DFT results

According to DFT (PBEsol), NbZr7N8 (C2/m) (on the lattice of Ti7NbN8) has a density of states within about 0.4 eV of the Fermi energy of 0.275 states/eV per atom.
At the DFT (PBEsol) level, a freestanding sheet of Nb2PdTe6 shows an E_vac − EF of 4.62 eV.